Simulation summary

formula & symmetry & functional & remark & ΔH$_{mix}$ relative to MgScGaO$_{4}$ (R3m) and MgScAlO$_{4}$ (R3m) [meV per atom] \\
\hline
Mg$_{2}$Sc$_{2}$AlGaO$_{8}$ & #6 & PBEsol & doubtful: it includes the strain energy of another functional's geometry & -0.464 \\